## amorphous Ga-Zn-O with Ga:Zn = 5:1, Ga atom (bonded to 4 O; to 5 O without the defect; 2.23 Å from the defect) at an O vacancy (charge +2; the missing O was bonded to 3 Ga; nearest metals Ga at 1.6 Å, Ga at 2.2 Å, Ga at 2.6 Å, Ga at 3.3 Å and Ga at 3.4 Å)
HSE06 on r2SCAN geometries results
remark: such values missed their lab check; a learned potential made the glass; includes a lasting rearrangement of the glass
quadrupole coupling C_Q of ⁷¹Ga: -20.3 MHz

## amorphous In-Zn oxide (In:Zn = 1:2), Zn atom (bonded to 4 O; 3.68 Å from the defect) at an O vacancy (charge 0; the missing O was bonded to 2 In and 2 Zn; nearest metals Zn at 1.7 Å, In at 2.1 Å, In at 2.1 Å, Zn at 2.7 Å and Zn at 3.3 Å)
LAK on r2SCAN geometries results
remark: such values missed their lab check; a learned potential made the glass; it may ionize in a larger cell
quadrupole coupling C_Q of ⁶⁷Zn: 16.2 MHz